According to vdW-DF-cx, a neutral tin vacancy defect (site 2 of 3) in Sn3Ge6Si (Cm, #8) (relative to the pure elements, supercell of 30 atoms) (remark: doubtful: it includes the strain energy of another functional's geometry) has a formation energy E_f of 1.82 eV. At the r2SCAN meta-GGA level, a sheet of Cu2WS4 shows an E_vac − E_CBM of 4.09 eV.